Crystal & Space group & System & Functional & Remark & Result \\
\hline
the gas-phase reaction MoOF4 + Si(OCH3)(OSiH3)3 → Mo(OSi(OSiH3)3)(CH3O)F4 & - & second reactant: a molecular model of a methoxy group; surface modeled: silica & transition-state theory with Eckart tunneling on r2SCAN-D4//ωB97X-D3(BJ) (ωB97X-V for some structures) & not checked against measurements & common logarithm of the high-pressure limiting rate coefficient in cm³ molecule⁻¹ s⁻¹ at 100 °C -22.3; common logarithm of the high-pressure limiting rate coefficient in cm³ molecule⁻¹ s⁻¹ at 200 °C -21.2; common logarithm of the high-pressure limiting rate coefficient in cm³ molecule⁻¹ s⁻¹ at 300 °C -20.4; common logarithm of the high-pressure limiting rate coefficient in cm³ molecule⁻¹ s⁻¹ at 400 °C -19.8 \\
H-terminated Si$_{0.5}$Ge$_{0.5}$(100)-(2×1) with one H per dimer atom & - & etch step (*Ge)(*Si)Si(OH)2 + H2O(g) + H2O(g) → (*Ge)Si(OH)3 + *SiH + H2O(g) (H2O breaking the Si-Si back bond, with a second H2O as the proton's relay; once the site has reacted with 1 H2O), reacting Si with initial Si–O 1.64, 1.65 Å, Si–Si 2.36 Å and Si–Ge 2.41 Å, 2.36 Å bond cleaved, 1.22 nm² supercell & HSE06-D3(BJ)//r2SCAN+rVV10 with a ωB97M-V cluster correction & r2SCAN+rVV10 missed its lab check on barriers; a lower path may exist; one random arrangement of the alloy; other bonds change too; the relay never takes the proton & energy barrier from the adsorbed reactants to the transition state 1.46 eV; transition-state energy relative to the separated reactants 0.50 eV; activation energy of the reverse reaction starting from the adsorbed products 2.86 eV; overall energy barrier (largest increase from any state to a subsequent one, including desorption) 1.53 eV \\
amorphous-phase Al$_2$SiO$_5$ & - & one Ne atom, guest stationary in the most stable position of one cell, its centre 2.62 Å from the nearest atom of the empty glass, nearest guest–host pair Ne–O at 2.66 Å & r2SCAN+rVV10 & a learned potential made the glass & Bader charge on Ne -0.03 e; largest shift in position of a host atom 0.04 angstrom; strain energy of the glass network 0.01 eV \\
reaction Al(CH3)2Cl* → Al(CH3)Cl* + CH3* on Al-terminated RuAl(100) precovered with 1.9 chd per nm² & - & 1.61 nm² cell, chd: 1,3-cyclohexadiene & harmonic transition-state theory on r2SCAN+rVV10//rev-vdW-DF2 & the same calculation in rev-vdW-DF2 missed its lab check on clean surfaces' barriers; may be too fast, as any rise to the separated fragments isn't counted & log10 k$_{fwd}$ (s⁻¹) at 200 °C 1.5; log10 k$_{fwd}$ (s⁻¹) at 300 °C 3.6; log10 k$_{fwd}$ (s⁻¹) at 400 °C 5.1; decadic logarithm of the reactive sticking coefficient at 300 °C in the absence of blocking by the layer 0.0 \\
ferroelectric orthorhombic HfO$_2$ & - & N incorporated on the O sublattice paired with Sc incorporated on the Hf sublattice, charge +1, spin 1/2, on the O site with 3 Hf at a mean 2.10 Å, about C1 symmetry, nucleus: Hf with 7 O at 2.05 to 2.41 Å, 3.22 Å from the atom with the most spin & PBEsol on HSE06 geometries & the electron may be partly the host's own & N↑ − N↓ in the atom's Voronoi cell 0.010 electrons \\
surface reaction SiH$_2$Cl$_2$* → SiH$_2$Cl* + Cl* over IrSi(011), Si-terminated, axes b < a < c, with a preadsorbed F density of 5.1 per nm² & - & cell cross-section 1.57 nm^2 & r2SCAN+rVV10//rev-vdW-DF2 & the same calculation in rev-vdW-DF2 missed its lab check on clean surfaces' barriers; any barrier to entering the layer is left out; only an estimate, as no saddle converged & transition-state energy referenced to the vapor-phase reactant 0.02 eV \\
In-Ga-Zn oxide (amorphous, 1:2:1 metal atomic ratio) & - & O atom (bonded to 2 In and 1 Ga; 2.89 Å from the defect) at interstitial H (charge -1; as a hydroxyl; nearest metals In at 2.7 Å, In at 2.9 Å, Ga at 3.1 Å, Ga at 3.2 Å and In at 3.2 Å) & LAK on r2SCAN geometries & such values missed their lab check; a learned potential made the glass; metals trap two of the electrons, and in HSE06 such forms are almost never as stable as charge +1; includes a lasting rearrangement of the glass & NQCC C_Q for ¹⁷O 5.09 MHz \\
α-cristobalite SiO$_2$(101) surface with 4.9 single silanol groups per nm² & - & band of the rock of CH3 bonded to Si (the highest in wavenumber of 3 such; 2 modes per cell) at the reacting site after the step O-H* + SiMe3(OEt) → O-SiMe2(OEt)* + CH4, supercell cross-section 1.6 nm² & r2SCAN+rVV10 & such values missed their lab check in r2SCAN+rVV10; the product may have lower forms & lowest harmonic frequency in the band 836 cm^-1; max. harmonic freq. in the band 865 cm^-1; harmonic wavenumber for polarization perpendicular to the surface 850 cm^-1; ν̃_harm for in-plane polarised light 837 cm^-1 \\
beta-N$_4$Si$_3$ & P6$_3$/m & Al incorporated on the Si sublattice paired with a Si-on-N antisite, charge +1, spin 1/2, on the N site with 3 Si at a mean 1.73 Å, about C1 symmetry, nucleus: Si with 3 N at 1.70 to 1.73 Å and 1 Si at 2.21 Å, 2.21 Å from the atom with the most spin & PBEsol on HSE06 geometries & this charge is never the stable one; the isotropic part lacks core polarization & isotropic hyperfine constant a(²⁹Si) -30.2 MHz; anisotropic ²⁹Si hyperfine constant b (A∥ = a + 2b) -4.01 MHz \\
the transition state for diffusion of N into the stepped Rh(211) surface & - & 1.4 N atoms/nm², between its most stable site on the surface and that up to 2.15 Å deep & rev-vdW-DF2 & - & lower transverse-mode frequency of nitrogen in the rigid-lattice approximation 473 cm^-1; frozen-host vibration frequency of the nitrogen atom for the harder of its two modes transverse to the path 776 cm^-1 \\
Al$_2$O$_3$(0001) (α phase, bare surface) & - & etch step NF3(g) → F (on 1 Al) + NF2 (on 1 O), with the surface's O-Al and O-Al formed (NF3 breaking its N-F bond), 1.37 nm^2 surface supercell & RPBE//r2SCAN+rVV10 & not checked against measurements; a lower path may exist & intrinsic activation energy (relative to the adsorbed reactant) 0.25 eV; transition-state energy relative to the separated reactants 0.20 eV; energy barrier for the back reaction 1.32 eV; effective activation energy E$_a$,eff (largest uphill climb from any state to a later one) 0.25 eV \\
ordered Ga$_{0.5}$Al$_{0.5}$Sb & P$\bar{4}$m2 & Ar interstitial, chemically ordered alloy, elemental reservoirs (Δμ$_i$ = 0 for all species) & rev-vdW-DF2 with HSE06 band edges & a lower state may be missing; not checked against measurements & defect formation energy E^f for a mid-gap Fermi level 2.93 eV; most stable charge state with the Fermi level at midgap 0.00 e \\
the gas-phase protolysis Zr(NH2)F3 + NH3 → Zr(NH2)2F2 + HF & - & - & CCSD(T)//ωB97X-D3(BJ) & the same calculation in ωB97M-V missed its lab check on transition metals' reaction enthalpies & enthalpy of reaction at 298 K 108.1 kJ/mol \\
exchange reaction Ti(CH$_3$)Cl$_3$(g) + SiH(CH$_3$)$_3$(g) → TiHCl$_3$(g) + Si(CH$_3$)$_4$(g) & - & - & transition-state theory with Eckart tunneling on r2SCAN-D4//ωB97X-D3(BJ) & not checked against measurements & common logarithm of the high-pressure limiting rate coefficient in cm³ molecule⁻¹ s⁻¹ at 100 °C -31.8; common logarithm of the high-pressure limiting rate coefficient in cm³ molecule⁻¹ s⁻¹ at 200 °C -28.5; common logarithm of the high-pressure limiting rate coefficient in cm³ molecule⁻¹ s⁻¹ at 300 °C -26.3; common logarithm of the high-pressure limiting rate coefficient in cm³ molecule⁻¹ s⁻¹ at 400 °C -24.7 \\
reaction Zr(Cp)* → Zr(cyclo[CCHCHCHCH])* + H* on Al-terminated D023-ZrAl3(110) & - & - & r2SCAN+rVV10//rev-vdW-DF2 & the same calculation in rev-vdW-DF2 missed its lab check & activation barrier relative to the adsorbed reactant 1.84 eV \\
reaction Ru(PhEt)(chd)* + O* → Ru(PhEt)* + cyclo[CH(O)CH2CH2CHCHCH]* on Ru(10-15) & - & PhEt: ethylbenzene, chd: 1,3-cyclohexadiene & harmonic transition-state theory on rev-vdW-DF2 & this method missed its lab check on barriers; an adsorbate's ring lies on the surface, and has nearly left its metal; the saddle is only one stage's, and another may be higher; the barrier may be too low, as DFT didn't follow the whole path; the barrier may be far too high, as the path may not begin at the reactant's lowest pose; the path may not begin at the reactant's pose; DFT didn't follow the whole path; the saddle is mainly another motion than the bond's breaking & log10 k$_b$ (s⁻¹ per site, unit coverages) at 300 °C -6.5 \\
BeO & P6$_3$mc & wurtzite-type, stretched along [2$\bar{1}$$\bar{1}$0] with transverse and shear stresses relaxed to zero & r²SCAN & past the first instability in r2SCAN & stiffness of the softest long-wavelength acoustic mode at a tensile strain of 22.5% -932.6 GPa \\
gaseous AlH(NH3) & - & name: amminehydridoaluminium & binary-encounter-Bethe (BEB) theory on G0W0 levels//ωB97X-D3(BJ) & not checked against measurements & electron energy at the ionization cross section maximum 50 eV \\
the transition state of the gas-phase protolysis Ta(CH3O)(CH3)2Cl2 + CH3OH → Ta(CH3O)2(CH3)Cl2 + CH4 & - & singlet path & ωB97X-D3(BJ) & - & H···C separation in the nascent bond 1.45 angstrom; Mayer bond order of the forming H-C bond 0.37 \\
Ta2AlC & P63/mmc & Ge migration by the vacancy mechanism, on Al's site, paired with a vacancy of Al & PBEsol on r2SCAN geometries & not checked against measurements & solute–vacancy binding energy (positive = attractive) 0.22 eV \\
orthorhombic Hf0.5Zr0.5O2 between TiN(111) electrodes & - & added Si atom (bonded to 1 O at 1.76 Å, 2 Ti at 2.57 to 2.59 Å and 1 Zr at 2.81 Å; 2.1 Å into the orthorhombic Hf0.5Zr0.5O2 from the electrode's outer plane that the polarization points towards) at Si on Zr's site (2.1 Å into the orthorhombic Hf0.5Zr0.5O2 from the electrode's outer plane that the polarization points towards) in a stack & PBEsol ΔSCF on r2SCAN geometries & atoms' shifts narrowly missed their lab check; one small model of the interface; includes a wider rearrangement of the stack; atoms move off their sites; the stack's own moments are left out; the oxide's binding energies are probably too high & Si 2p XPS peak position in binding energy (E$_F$ = 0, calibrated to one measured peak) 99.83 eV \\
free-standing monolayer h-BN with a Stone-Wales defect & - & sheet supercell with 72 atoms & r2SCAN+rVV10 & - & total m$_{spin}$ 0.00 μ_B; radius of the widest straight channel through the sheet (to the nuclei) 1.51 Å; out-of-plane buckling 1.70 Å; largest displacement of an atom as the defect relaxes 0.92 Å \\
amorphous Ru72Mo18N10 & - & melt-quenched & LDA on PBEsol geometries & a learned potential made the glass & DOS at E$_F$ 0.85 states/(eV atom) \\
SZn & F$\bar{4}$3m & S_Zn at the Zn core of the 30° Shockley partial dislocation, Burgers vector 1/6⟨112⟩, line along ⟨110⟩, glide plane (111), core structure: glide set, unreconstructed, one defect per 15.2 Å of line & HSE06 on r2SCAN geometries & the same calculation in r2SCAN missed its lab check in Si; includes the potential of a charged line, which depends on the cell & segregation energy to the dislocation with E$_F$ at VBM + 1.05 eV, sign chosen so that positive means attraction 1.66 eV; segregation energy to the dislocation with E$_F$ at VBM + 2.42 eV, sign chosen so that positive means attraction 3.41 eV \\
NTi$_2$ & P4$_2$/mnm & I hopping between interstitial positions, along [001], the fastest diffusion direction, p(HI) = p(H$_2$) = 1 bar, assuming a dilute solution and no compound formation & r2SCAN+rVV10 + harmonic transition-state theory on rescaled r2SCAN geometries and vibrations & not checked against measurements; the lowest interstitial has a host atom off its site, which may take a high barrier to reach; in the undisturbed crystal it would dissolve less, bind to vacancies more strongly and perhaps move faster; the small cell strains the interstitial, raising its energy; the small cell strains the saddle, raising its energy; one saddle of the network is mostly a move of host atoms, with an assumed prefactor; reaching this path from the most stable site may cost more & log10 permeability in atoms/(m·s) at 100 °C -81.7; log10 permeability in atoms/(m·s) at 400 °C -38.2; log10 permeability in atoms/(m·s) at 800 °C -17.9 \\
Au$_3$Hf & Pmmn & a < b setting & r2SCAN + SOC & not checked against measurements & G/A (ballistic) across (111) 0.486 ×10¹⁵ S/m²; average Sharvin conductance per unit area over all plane orientations 0.500 ×10¹⁵ S/m² \\
N$_6$Ta$_5$ & P6$_3$/mcm & - & r2SCAN+rVV10 on rescaled r2SCAN geometries & - & E$_{form}$ -1.35 eV atom⁻¹ \\
one additional F atom incorporated in an amorphous Ta$_{50}$N$_{32}$O$_{18}$ matrix & - & mean of the supercells, without zero-point correction & RPBE on rescaled r2SCAN geometries & not checked against measurements; a site's energy may be too low, if the glass itself settled; a cell of the glass isn't fully settled; the settled glass's own saddles weren't calculated, which makes the barrier unsure; a most stable site has a host atom moved to another place, and a lower one may have been missed; for H in metallic glasses such barriers are mostly above the measured ones; a learned potential made the glass & activation energy for diffusion Q$_d$ 2.85 eV \\
GeO$_2$/Ge(001) interface & - & Ge atom (bonded to 5 O at 1.75 to 2.00 Å; 3.3 Å from the defect's centre; 2.9 Å into the amorphous GeO2 from the interface) at interstitial H (charge -1; 0.1 Å into the amorphous GeO2 from the interface) in a stack & PBEsol ΔSCF on HSE06 geometries & atoms' shifts narrowly missed their lab check; one small model of the interface; includes a wider rearrangement of the stack; atoms move off their sites & defect-induced shift in the Ge 2p binding energy of the same atom -0.45 eV; Ge 2p ΔBE, initial-state part (with defect minus without, same atom) -0.54 eV; final-state term of ΔE$_B$(Ge 2p) relative to the same atom in the defect-free model 0.09 eV \\
scission of surface-bound Ti(CH$_3$)$_2$ into surface-bound Ti(CH$_3$) and CH$_3$ on the Si/Ti termination of Ti$_5$Si$_3$(0001) & - & - & harmonic transition-state theory on rev-vdW-DF2 & this method missed its lab check on barriers; the program warned about an electronic state & log10 k$_{fwd}$ (s⁻¹) at 200 °C 6.0; log10 k$_{fwd}$ (s⁻¹) at 300 °C 7.1; log10 k$_{fwd}$ (s⁻¹) at 400 °C 7.9; log10 k$_b$ (s⁻¹ per site, unit coverages) at 300 °C 2.8 \\
alpha-Ga2O3 & R-3c & Ce on Ga's site, with the pure elements as reservoirs & r2SCAN with HSE06 band edges & not checked against measurements & defect formation energy E^f for a mid-gap Fermi level -3.11 eV; most stable charge state with the Fermi level at midgap 1 e \\
a-InGaZnO$_4$ with 6.9 surface OH sites per nm² & - & band of the O-C stretch of CH2 bonded to C and O (mixed with the C-C stretch of CH3 bonded to C; 2 modes per cell) at the reacting site after the step O-H* + Si(OEt)4 → O-Si(OEt)3* + EtOH, supercell cross-section 1.2 nm² & rev-vdW-DF2 & such values missed their lab check in r2SCAN+rVV10; one small patch, and a learned potential made the glass; the product may have lower forms & mean harmonic wavenumber weighted by IR intensity 1036 cm^-1 \\